Q: What does hybrid DFT (HSE06) give for orthorhombic CuNaO2 [Pnnm] (temperature: 300)?
A: The κ_L along c at 300 K (HSE06, phonon BTE) is 32.95 W m⁻¹ K⁻¹.

Task: estimate the hybrid DFT (HSE06) result for triclinic Bi5O15V3 [P1] (temperature: 300).
Answer: κ_L along c at 300 K (HSE06, phonon BTE) 0.89 W m⁻¹ K⁻¹

Q: What does hybrid DFT (HSE06) give for trigonal DyOSi3 [P-3m1] (temperature: 300)?
A: The κ_L along c at 300 K (HSE06, phonon BTE) is 4.66 W m⁻¹ K⁻¹.

Task: estimate the hybrid DFT (HSE06) result for monoclinic Cu3In2LuO6 [C2/m] (temperature: 300, grain: 50).
Answer: κ_L along c at 300 K (HSE06, phonon BTE) 30.19 W m⁻¹ K⁻¹ and ratio of polycrystalline to single-crystal lattice thermal conductivity for 50 nm grains at 300 K in HSE06 29 %

Q: What does hybrid DFT (HSE06) give for Cd2PI [I-42d] (temperature: 300)?
A: The κ_L along c at 300 K (HSE06, phonon BTE) is 0.62 W m⁻¹ K⁻¹.

Q: What does hybrid DFT (HSE06) give for calcite-type AlBO3 (temperature: 300)?
A: The κ_L along c at 300 K (HSE06, phonon BTE) is 40.64 W m⁻¹ K⁻¹.

Q: What does hybrid DFT (HSE06) give for hexagonal delafossite CuO2Sc (temperature: 300)?
A: The κ_L along c at 300 K (HSE06, phonon BTE) is 49.39 W m⁻¹ K⁻¹.

Q: What does hybrid DFT (HSE06) give for delafossite CuInO2 [R-3m] (temperature: 300, grain: 50)?
A: The κ_L along c at 300 K (HSE06, phonon BTE) is 42.06 W m⁻¹ K⁻¹ and the ratio of polycrystalline to single-crystal lattice thermal conductivity for 50 nm grains at 300 K in HSE06 is 32 %.

Experimentally, BaO3Sn (Pm-3m) has a thermal conductivity of 9.7 W/(m K) (cubic, ceramic, 298 K, about 95% dense, laser flash).
Task: estimate the hybrid DFT (HSE06) result for cubic perovskite BaO3Sn (temperature: 300, grain: 20).
Answer: κ_L along c at 300 K (HSE06, phonon BTE) 8.19 W m⁻¹ K⁻¹

Task: estimate the hybrid DFT (HSE06) result for cubic K2O6SbTa [Fm-3m] (temperature: 300).
Answer: κ_L along c at 300 K (HSE06, phonon BTE) 18.68 W m⁻¹ K⁻¹

Task: estimate the hybrid DFT (HSE06) result for delafossite CuO2Rh [R-3m] (temperature: 300).
Answer: κ_L along c at 300 K (HSE06, phonon BTE) 101.82 W m⁻¹ K⁻¹

Q: What does hybrid DFT (HSE06) give for shandite-type Co3InS2Sn (temperature: 300)?
A: The κ_L along c at 300 K (HSE06, phonon BTE) is 4.44 W m⁻¹ K⁻¹.